Calculated properties

1. amorphous In-Zn-O with In:Zn = 1:3, O atom (neighbours Zn at 2.08 Å (which has 5 O), Zn at 2.09 Å (5 O), In at 2.10 Å (5 O), In at 2.12 Å (5 O)), defect-free, quenched sample 2: LAK ΔSCF on r²SCAN geometries (remark: not checked against measurements; a learned potential made the glass) O 1s core-level shift (CLS) from the mean O binding energy in the pristine film -0.40 eV
2. reduced-density amorphous InGaZnO$_{4}$ (ρ = 4.75 g cm⁻³), O atom (neighbours Zn at 1.92 Å (which has 4 O), In at 2.00 Å (4 O), In at 2.08 Å (5 O); 2.39 Å from the defect) at an O vacancy (charge +2; the missing O was bonded to 3 In; nearest metals In at 2.4 Å, In at 2.6 Å, In at 2.9 Å, Zn at 3.1 Å and In at 4.0 Å): LAK ΔSCF on r²SCAN geometries (remark: not checked against measurements; a learned potential made the glass; without the cell's charged background, about 0.2 eV higher per unit of positive charge) O 1s core-level shift (CLS) from the mean O binding energy in the pristine film 0.44 eV
3. hexagonal La2O3 (P-3m1), interstitial H next to interstitial O, charge +1, on the O site with 6 La at 2.73 Å, atom: O with 1 H at 0.98 Å, 6 La at 2.74 to 2.99 Å and 1 O at 3.40 Å, 1.0 Å from the defect: PBEsol ΔSCF on r²SCAN geometries (remark: such values missed their lab check) O 1s binding energy shift with respect to the corresponding site in the pristine bulk 2.67 eV, O 1s core-level shift with respect to the site-averaged pristine bulk value 2.41 eV
4. dried amorphous SiO2, with strained, exposed Si and 1.4 free OH per nm², O atom (bonded to H and C; accepting an H bond from O, donating an H bond to O) of intact adsorbed tBuCOOH, coverage 0.69 per nm²: PBEsol ΔSCF on r²SCAN+rVV10 geometries (remark: not checked against measurements; one small patch, and a learned potential made the glass; the surface is metastable, as it has a lower form; at best metastable, as a reacted form is lower) core-level O 1s binding-energy shift (relative to O bonded to H and C in gaseous tBuCOOH) 0.07 eV
5. clean (110) surface of NiAl, O atom (bonded to C; O-C 1.17 Å) of intact adsorbed Co(CO)3(NO), coverage 1.08 per nm²: RPBE ΔSCF on r²SCAN+rVV10 geometries (remark: not checked against measurements) ΔE$_{B}$(O 1s) relative to C-bonded O in Co(CO)$_{3}$(NO) gas with the surface's pre-adsorption work function added -3.89 eV
6. amorphous In-Ga-Zn-O (In:Ga:Zn = 1:2:1), O atom (neighbours Ga at 1.89 Å (which has 4 O), Ga at 1.91 Å (5 O), Zn at 2.14 Å (4 O), In at 2.29 Å (6 O)), defect-free, quenched sample 3: HSE06 ΔSCF on r²SCAN geometries (remark: not checked against measurements; a learned potential made the glass) O 1s core-level shift (CLS) from the mean O binding energy in the pristine film 0.63 eV
7. ordered Hf$_{0.5}$Zr$_{0.5}$O$_{2}$ (Pc), N–Mg defect pair (N$_{O}$–Mg$_{Hf}$), polar orthorhombic phase, Hf and Zr in alternate (001) planes, charge +3, on the O site with 2 Hf at 2.04 to 2.13 Å and 1 Zr at 2.17 Å, atom: O with 1 N at 1.27 Å, 1 Mg at 2.16 Å and 1 Zr at 2.43 Å, 1.3 Å from the defect: r²SCAN ΔSCF (remark: such values missed their lab check; less sure, as charge may have moved towards the hole) O 1s binding energy shift with respect to the corresponding site in the pristine bulk 4.25 eV, O 1s core-level shift with respect to the site-averaged pristine bulk value 4.03 eV, final-state term of the O 1s CLS (referenced to the equivalent site in the defect-free bulk) -0.30 eV
8. Mo(110) (clean surface), O atom (bonded to 2 H, and to Mo of the surface) of intact adsorbed H2O, coverage 0.89 per nm²: PBEsol ΔSCF on r²SCAN+rVV10 geometries (remark: not checked against measurements; at best metastable, as a reacted form is lower) oxygen 1s core-electron binding energy shift (ΔCEBE) from O bonded to 2 H in gaseous H$_{2}$O, after addition of the work function of the surface without adsorbate -1.61 eV